DFT results

Q: What does r²SCAN give for an Al–Ge defect pair (Al_Y–Ge_Y) in C-type yttria (+1 charge state, at the Y site coordinated by 6 O (2.28 Å) and the one coordinated by 6 O (2.25–2.33 Å)) (remark: such values missed their lab check)?
A: The initial-state O 1s core-level binding energy shift relative to the pristine crystal for an atom 3.4 Å from the defect center is -0.21 eV, the initial-state O 1s core-level binding energy shift relative to the pristine crystal for an atom 3.5 Å from the defect center is 0.12 eV, the initial-state O 1s core-level binding energy shift relative to the pristine crystal for an atom 3.7 Å from the defect center is 0.26 eV and the initial-state O 1s core-level binding energy shift relative to the pristine crystal for an atom 3.8 Å from the defect center is 1.16 eV.

Task: estimate the r²SCAN result for Ba on Hf's site next to interstitial Cu in monoclinic HfO2 (P21/c) (charge -3) (remark: such values missed their lab check).
Answer: initial-state O 1s core-level binding energy shift relative to the pristine crystal for an atom 1.8 Å from the defect center -0.81 eV, initial-state O 1s core-level binding energy shift relative to the pristine crystal for an atom 2.1 Å from the defect center -0.87 eV, initial-state O 1s BE shift vs. pristine bulk (one atom at 2.5 Å from the defect center, lower-valued of 2 distinct environments there) -1.10 eV, initial-state O 1s core-level binding energy shift relative to the pristine crystal for an atom 2.5 Å from the defect center (higher value of 2 inequivalent site types at that distance) 0.25 eV, initial-state O 1s core-level binding energy shift relative to the pristine crystal for an atom 2.6 Å from the defect center -1.00 eV and initial-state O 1s core-level binding energy shift relative to the pristine crystal for an atom 3.2 Å from the defect center -1.27 eV

Q: What does r²SCAN give for a Re-for-Zr substitution in m-zirconium dioxide (defect charge of +3) (remark: such values missed their lab check)?
A: The initial-state O 1s core-level binding energy shift relative to the pristine crystal for an atom 1.8 Å from the defect center is 2.56 eV, the initial-state ΔBE(O 1s) w.r.t. perfect crystal (one atom at r = 1.9 Å from defect center, 3rd highest value of 3 site types at this r) is 1.74 eV, the initial-state O 1s core-level shift (ΔBE) from pristine bulk for one atom in the shell 1.9 Å from the defect center, ranked 2nd of the shell's 3 site classes by decreasing value is 1.93 eV, the initial-state O 1s BE shift vs. pristine bulk (one atom at 1.9 Å from the defect center, highest-valued of 3 distinct environments there) is 2.11 eV, the initial-state O 1s core-level binding energy shift relative to the pristine crystal for an atom 2.0 Å from the defect center is 1.42 eV and the initial-state O 1s BE shift vs. pristine bulk (one atom at 2.2 Å from the defect center, lower-valued of 2 distinct environments there) is 0.79 eV.

Q: What does r²SCAN give for a F–Zn defect pair (F_O–Zn_Al) in corundum (aluminum oxide) (defect charge of -2) (remark: such values missed their lab check)?
A: The initial-state O 1s core-level binding energy shift relative to the pristine crystal for an atom 2.5 Å from the defect center is -1.38 eV, the initial-state O 1s BE shift vs. pristine bulk (one atom at 2.6 Å from the defect center, lower-valued of 2 distinct environments there) is -2.12 eV, the initial-state O 1s core-level binding energy shift relative to the pristine crystal for an atom 2.6 Å from the defect center (higher value of 2 inequivalent site types at that distance) is -0.97 eV, the initial-state O 1s core-level binding energy shift relative to the pristine crystal for an atom 2.7 Å from the defect center is -0.99 eV, the initial-state ΔBE(O 1s) w.r.t. perfect crystal (one atom at r = 2.9 Å from defect center, 3rd highest value of 3 site types at this r) is -1.05 eV and the initial-state O 1s core-level shift (ΔBE) from pristine bulk for one atom in the shell 2.9 Å from the defect center, ranked 2nd of the shell's 3 site classes by decreasing value is -0.83 eV.

Task: estimate the r²SCAN result for a N–Zn defect pair (N_O–Zn_Cu) in cuprite (copper(I) oxide) (defect charge of 0) (remark: such values missed their lab check).
Answer: initial-state O 1s core-level binding energy shift relative to the pristine crystal for an atom 2.8 Å from the defect center 0.30 eV and mean initial-state O 1s binding energy shift of 2 atoms at 4.1 Å from the defect centre, relative to the pristine crystal -0.13 eV

Q: What does r²SCAN give for a Ca–Si defect pair (Ca_Ga–Si_Ga) in beta-gallium(III) oxide (#12) (charge state 0, at two Ga sites coordinated by 6 O at 1.94–2.07 Å and 4 O at 1.84–1.87 Å, respectively) (remark: such values missed their lab check)?
A: The initial-state O 1s core-level binding energy shift relative to the pristine crystal for an atom 0.9 Å from the defect center is -0.06 eV, the initial-state O 1s core-level binding energy shift relative to the pristine crystal for an atom 2.2 Å from the defect center is 0.50 eV, the initial-state O 1s core-level binding energy shift relative to the pristine crystal for an atom 2.4 Å from the defect center is -0.78 eV, the initial-state O 1s core-level binding energy shift relative to the pristine crystal for an atom 2.5 Å from the defect center is -0.48 eV, the initial-state O 1s core-level binding energy shift relative to the pristine crystal for an atom 2.8 Å from the defect center is 0.45 eV and the initial-state O 1s core-level binding energy shift relative to the pristine crystal for an atom 2.9 Å from the defect center is 0.17 eV.

Task: estimate the r²SCAN result for W on Hf's site next to Y on Zr's site in HfZrO4 (Pc) (polar orthorhombic phase, Hf and Zr in alternate (001) planes, charge +1) (remark: such values missed their lab check).
Answer: initial-state O 1s BE shift vs. pristine bulk (one atom at 3.1 Å from the defect center, lower-valued of 2 distinct environments there) -0.18 eV, initial-state O 1s core-level binding energy shift relative to the pristine crystal for an atom 3.1 Å from the defect center (higher value of 2 inequivalent site types at that distance) 0.29 eV, initial-state O 1s core-level binding energy shift relative to the pristine crystal for an atom 3.3 Å from the defect center -0.13 eV, initial-state O 1s core-level binding energy shift relative to the pristine crystal for an atom 3.5 Å from the defect center 0.22 eV, initial-state O 1s core-level binding energy shift relative to the pristine crystal for an atom 3.6 Å from the defect center 0.24 eV and initial-state O 1s core-level binding energy shift relative to the pristine crystal for an atom 3.7 Å from the defect center 0.37 eV